| Formula | Case | Method | Remark | Result |
|---|---|---|---|---|
| freestanding (111)-oriented monoclinic ZrO2 (P21/c) thin film with a thickness of 8 cation layers | 4 O removed per 49 Å² of each surface, with 2 F added in place of each | r2SCAN+rVV10 | not checked against measurements | eff. coordination no., cation layer 1 from the surface, avg. of both faces 6.2; eff. coordination no., cation layer 2 from the surface, avg. of both faces 6.7; eff. coordination no., cation layer 3 from the surface, avg. of both faces 6.7; eff. coordination no., cation layer 4 from the surface, avg. of both faces 6.7 |
| freestanding (-101)-oriented monoclinic HfO2 (P21/c) thin film with a thickness of 10 cation layers | uncovered surfaces | r2SCAN+rVV10 | not checked against measurements | eff. coordination no., cation layer 1 from the surface, avg. of both faces 5.0; eff. coordination no., cation layer 2 from the surface, avg. of both faces 6.8; eff. coordination no., cation layer 3 from the surface, avg. of both faces 6.7; eff. coordination no., cation layer 4 from the surface, avg. of both faces 6.8; eff. coordination no., cation layer 5 from the surface, avg. of both faces 6.8 |
| free-standing (011) slab of polar orthorhombic (Pca21) Hf0.5Zr0.5O2 with 8 cation layers | P ∥ c, alternating Hf/Zr planes, 1×2 cell, 3 OH⁻ (+ face) and 3 H⁺ (− face) adsorbed per 75 Å² | r2SCAN+rVV10 | not checked against measurements; it may have no barrier to the lower form; only metastable | effective coordination number (ECoN) of cation layer 1 from the positive polar face 5.6; effective coordination number (ECoN) of cation layer 2 from the positive polar face 6.7; effective coordination number (ECoN) of cation layer 3 from the positive polar face 6.8; effective coordination number (ECoN) of cation layer 4 from the positive polar face 6.9; effective coordination number (ECoN) of cation layer 5 from the positive polar face 6.8; effective coordination number (ECoN) of cation layer 6 from the positive polar face 6.6 |